Computed values

DFT-PBE gives RbHgCl3 (Pm-3m) a lowest optical-branch frequency at the BZ center (negative for an imaginary mode) of 22.72 cm⁻¹.
PET-MAD-S 1.6 (machine-learned potential) predicts that B5N2As3 (Imm2) has a lowest optical-branch frequency at the BZ center (negative for an imaginary mode) of 146.6 cm⁻¹.
DFT-PBEsol predicts that Ca2NCl (R-3m, #166) (-1% uniaxial strain along [0001]) has a lowest optical-branch frequency at the BZ center (negative for an imaginary mode) of 135.4 cm⁻¹ and an average ε∞ of 4.767.
SevenNet-0 (machine-learned potential) gives AgNiSbCl (R3m) (remark: doubtful: it relaxed to a cell whose proportions differ from the given one's by over 8%) a lowest optical-branch frequency at the BZ center (negative for an imaginary mode) of 15.46 cm⁻¹.